Computed values

Within r²SCAN, Zn3Sc4Si [R-3m, rhombohedral] is found to have a bulk resistivity at room temperature of 35.7 uOhm cm.
Within GGA-PBEsol, Ir is found to have a bulk resistivity at room temperature of 4.3 uOhm cm. Experiment gives Ir (Fm-3m) a resistivity of 5.3 μΩ cm (293 K).